Computed values

- orthorhombic Sc2Te (Pnma), (301) slab: r²SCAN surface energy 0.93 J m⁻²
- zinc blende cobalt(II) oxide (F-43m), (331) slab: r²SCAN (remark: may be polar) surface energy 1.25 J m⁻²